Calculated properties

Formula	System	Theory	Remark	ΔZPVE (solid → vapor) [kJ/mol]
solid Pd(C9H12F6NO2)2 (C9H12F6NO2 has SMILES COCCN=C(C)CC([O-])(C(F)(F)F)C(F)(F)F)	P$\bar{1}$ molecular crystal with 1 formula unit in the primitive unit cell	rev-vdW-DF2	this method missed its lab check on differences between like compounds	-5.6
solid W(C4H6F3O)4O (C4H6F3O has SMILES CC(C)([O-])C(F)(F)F)	C2/c molecular crystal with 2 formula units in the primitive unit cell	rev-vdW-DF2	this method missed its lab check on differences between like compounds	-2.4